crystal & symmetry & system & method & remark & energy of substitution [eV] \\
\hline
Cs2UBr6 & Fm-3m & Gd substituting for U, 1 in 4 & DFT (r2SCAN) & doubtful: it includes the strain energy of another functional's geometry & -1.6 \\
Sn$_{2}$S$_{3}$Se & C2 & Te$_\text{S}$ (site 2 of 2), 1 out of 18 & PET-OMat-S (machine-learned potential) & - & 0.4 \\
CaPt4Au8 & C2/m & Ag substituting for Au (next to 6 Au and 4 Pt), 1 in 16 & SevenNet-l3i5 (machine-learned potential) & - & 0.1 \\
BaSr$_{2}$AlO$_{4}$F & I4/mcm & In$_\text{Sr}$, 1 out of 8 & MACE-MPA-0 (machine-learned potential) & - & 4.4 \\
AgInTe$_{2}$ (silver indium telluride) & I$\bar{4}$2d & Cd$_\text{In}$, 1 out of 8 & SCAN+rVV10 & doubtful: it includes the strain energy of another functional's geometry & 0.4 \\
BaPd$_{5}$ & P6/mmm & Au$_\text{Pd}$ (8-fold site), 1 out of 30 & PET-OMat-S (machine-learned potential) & - & -0.4 \\
PdSnSe4 & C2/m & Te substituting for Se (next to 2 Pd and 1 Sn), 1 in 24 & rVV10 & - & 0.1 \\
Ta$_{2}$Ru$_{3}$Pd$_{3}$ & Pmmm & Ni$_\text{Pd}$ (next to 2 Pd, 6 Ru and 4 Ta), 1 out of 12 & DFT (PBEsol) & - & 0.2 \\
CaCuO2 & P4/mmm & Te substituting for Cu, 1 in 8 & hybrid DFT (HSE06) & doubtful: it includes the strain energy of another functional's geometry & 0.4 \\
Hf$_{3}$Cu$_{4}$Si$_{2}$ & P$\bar{6}$2m & Ag$_\text{Cu}$ (12-fold site), 1 out of 12 & DFT (r2SCAN) & - & 0.7 \\
Pb$_{2}$ZrNbO$_{6}$ & R3m & Au$_\text{Pb}$ (site 1 of 2), 1 out of 8 & DFT (PBEsol) & doubtful & 0.0 \\
Ti$_{5}$Si$_{3}$ (pentatitanium trisilicide) & P6$_{3}$/mcm & Sn$_\text{Si}$, 1 out of 12 & DFT (PBEsol) & - & 1.5 \\
Cr$_{5}$S$_{8}$ & C2/m & O$_\text{S}$ (site 2 of 3), 1 out of 16 & hybrid DFT (HSE06) & not the ground state & -1.6 \\
beta-molybdenum digermanide & I4/mmm & Ag$_\text{Ge}$, 1 out of 18 & rVV10 & doubtful: it includes the strain energy of another functional's geometry & 1.4 \\
Sr2Pt4Ga3Si & C222 & Ge substituting for Ga (4-fold site), 1 in 9 & r2SCAN+SOC & doubtful: it includes the strain energy of another functional's geometry & 0.3 \\
Cu$_{3}$NbS$_{2}$Te$_{2}$ & Cmm2 & I$_\text{Te}$, 1 out of 8 & r2SCAN+D3(BJ) & - & 0.8 \\
SrYCuSe3 & Cmcm & Mn substituting for Cu, 1 in 6 & DFT (r2SCAN) & - & 0.4 \\
Lu$_{2}$MnSe$_{4}$ & I4$_{1}$/amd & Ca$_\text{Lu}$, 1 out of 8 & DFT (PBEsol) & - & 1.0 \\
GaAlO$_{3}$ & Cm & Pb$_\text{Ga}$ (site 2 of 3), 1 out of 9 & DFT (r2SCAN) & - & 3.7 \\
beta-dichromium nitride & P$\bar{3}$1m & Ti$_\text{Cr}$, 1 out of 18 & PET-OMat-S (machine-learned potential) & - & -1.5 \\
HfCo$_{4}$Ga$_{3}$ & P4/mmm & W$_\text{Hf}$, 1 out of 4 & DFT (r2SCAN) & doubtful: two programs disagree under PBEsol & 0.3 \\
fergusonite lanthanum niobate & C2/c & Ag$_\text{Nb}$, 1 out of 4 & PET-OMat-S (machine-learned potential) & doubtful & 12.2 \\
NbVS$_{5}$ & P2$_{1}$/m & Ta$_\text{V}$, 1 out of 4 & HSE06+D3(BJ) & doubtful: the cells may be in different spin or electronic states, so their differences needn't come from the stated change & -2.3 \\
SrH$_{2}$O$_{2}$ & Pnma & K$_\text{Sr}$, 1 out of 8 & DFT-LDA & doubtful: it includes the strain energy of another functional's geometry & 5.2 \\
SnGe$_{4}$Si & P1 & As$_\text{Sn}$ (next to 2 Ge and 2 Si), 1 out of 4 & DFT (r2SCAN) & - & 0.4 \\
Be$_{2}$SnSiP$_{4}$ & I$\bar{4}$ & Ga$_\text{Si}$, 1 out of 5 & DFT (r2SCAN) & - & 0.6 \\
Zr$_{3}$Fe & P4/mmm & Mn$_\text{Fe}$, 1 out of 8 & hybrid DFT (HSE06) & doubtful: it includes the strain energy of another functional's geometry & 1.2 \\
LiNb$_{3}$O$_{8}$ (lithium triniobate) & Cm & Mg$_\text{Li}$, 1 out of 4 & DFT-LDA & doubtful: it includes the strain energy of another functional's geometry & -1.2 \\
ScGa$_{3}$Al$_{3}$N$_{7}$ & Cm & S$_\text{N}$ (site 3 of 7), 1 out of 21 & PET-OMat-S (machine-learned potential) & - & 1.2 \\
AgAl6 & R-3m & Pb substituting for Ag, 1 in 4 & r2SCAN+SOC & - & 1.7 \\
B4 magnesium selenide & - & Sb$_\text{Mg}$, 1 out of 24 & hybrid DFT (HSE06) & - & 4.3 \\
Pb$_{3}$SnSe$_{2}$Te$_{2}$ & P4mm & Ag$_\text{Sn}$, 1 out of 4 & DFT (r2SCAN) & doubtful: it includes the strain energy of another functional's geometry & 0.6 \\